| Formula | System | Theory | Remark | Potential energy (relative to the slab at rest and the projectile far away) [eV] |
|---|---|---|---|---|
| bare W(100) | one impact of a neutral 25 eV He atom, incident along the normal, on a line that passes 1.86 Å from W at the top and 1.99 Å from W at the top, slab at 0 K, at the moment of the greatest force on the projectile | PBEsol on r2SCAN geometries | not checked against measurements; one trajectory, not a mean | 21.83 |
| bare (100)-oriented TiN surface | one impact of a neutral 35 eV Ar atom, incident along the normal, aimed at a point 0.1 Å from the middle of the widest gap between the top atoms, on a line that passes 1.40 Å from N at the top and 1.58 Å from N at the top, slab at 0 K, at the moment of the greatest force on the projectile | r2SCAN+rVV10 on r2SCAN geometries | not checked against measurements; one trajectory, not a mean | 16.58 |
| hydroxylated monoclinic HfO2(-111), with 2.3 terminal OH and 2.3 bridging OH per nm², after adding 3.1 HF per nm² | one impact of a neutral 25 eV Ar atom, incident along the normal, aimed at a point 0.1 Å from the highest Hf atom, on a line that passes 0.69 Å from F 0.3 Å above the top and 0.10 Å from Hf 1.6 Å below the top, slab at 0 K, at the moment of the greatest force on the projectile | RPBE on r2SCAN geometries | not checked against measurements; one trajectory, not a mean | 7.93 |
| rearranged form of amorphous Si3N4 with F and NH | one impact of a neutral 5 eV O atom, incident along the normal, on a line that passes 1.77 Å from H 0.7 Å above the top and 1.30 Å from N at the top, slab at 0 K, at the moment of the greatest force on the projectile | PBEsol on r2SCAN geometries | not checked against measurements; one trajectory, not a mean; a learned potential made the glass | 0.61 |
| Si(100)-(2×1), with one F on each dimer atom | one impact of a neutral 25 eV F atom, incident along the normal, on a line that passes 1.31 Å from Si 2.5 Å below the top and 0.63 Å from Si 3.9 Å below the top, slab at 0 K, at the moment of the greatest force on the projectile | PBEsol on r2SCAN geometries | not checked against measurements; one trajectory, not a mean | 11.04 |
| (101) face of α-cristobalite SiO2 with 4.9 OCH3 per square nanometre | one impact of a neutral 25 eV Ar atom, incident along the normal, aimed at a point 0.1 Å from the highest Si atom, on a line that passes 1.24 Å from H 1.9 Å above the top and 1.33 Å from C 0.8 Å above the top, slab at 0 K, at the moment of the greatest force on the projectile | r²SCAN | not checked against measurements; one trajectory, not a mean | 6.96 |
| Si0.5Ge0.5(100)-(2×1), with one Cl on each dimer atom | one impact of a neutral 50 eV Ar atom, incident at 55° from the normal, on a line that passes 1.64 Å from Cl 2.0 Å above the top and 1.44 Å from Cl 1.9 Å above the top, slab at 0 K, at the moment of the greatest force on the projectile | RPBE on r2SCAN geometries | not checked against measurements; one trajectory, not a mean | 12.54 |
| Mo(110) without adsorbates | one impact of a neutral 25 eV H atom, incident along the normal, on a line that passes 0.87 Å from Mo at the top and 0.84 Å from Mo 2.1 Å below the top, slab at 0 K, at the moment of the greatest force on the projectile | r2SCAN+rVV10 on r2SCAN geometries | not checked against measurements; one trajectory, not a mean; leaves out the loss to the electrons, which may be larger | 22.10 |